Computed values

* Al3NiN (aluminum nickel nitride) [Pm-3m, no. 221]: SevenNet-l3i5 (machine-learned potential) (remark: without LO-TO splitting) highest zone-center phonon 562 cm-1
* Mo-Mg compound MoMg [Pm-3m, no. 221], on the lattice of TiMg: GGA-PBEsol (remark: without LO-TO splitting) highest zone-center phonon 270 cm-1
* Sn2GeSeTe2 [P-3m1]: LDA (remark: without LO-TO splitting) highest zone-center phonon 164 cm-1
* AgNO3 [R-3c, no. 167]: r²SCAN (remark: without LO-TO splitting) highest zone-center phonon 1326 cm-1
* TiS2 [P-3m1], +1.5% biaxial strain in the (0001) plane: LDA (remark: without LO-TO splitting) highest zone-center phonon 372 cm-1
* ZrHfO4 (zirconium hafnium oxide) [I-4m2, no. 119]: GGA-PBEsol (remark: without LO-TO splitting) highest zone-center phonon 639 cm-1
* NaVS3 [R3c]: SevenNet-0+D3(BJ) (machine-learned potential) (remark: without LO-TO splitting) highest zone-center phonon 449 cm-1
* Sr2CP2Cl2 [C2/m, no. 12]: PW91 (remark: without LO-TO splitting) highest zone-center phonon 1276 cm-1
* NaLaTi2S6 (sodium lanthanum titanium sulfide) [P4/mmm, no. 123]: MACE-MPA-0 (machine-learned potential) (remark: without LO-TO splitting) highest zone-center phonon 360 cm-1
* NiAs-type NiTe [P6_3/mmc, no. 194], -1.5% biaxial strain in the (0001) plane: LDA (remark: without LO-TO splitting) highest zone-center phonon 209 cm-1
* PbSnC2 [P3m1]: r²SCAN (remark: without LO-TO splitting) highest zone-center phonon 634 cm-1
* CdZnSSe [P3m1, no. 156], +1% biaxial strain in the (0001) plane, other dimensions held: GGA-PBE (remark: without LO-TO splitting) highest zone-center phonon 273 cm-1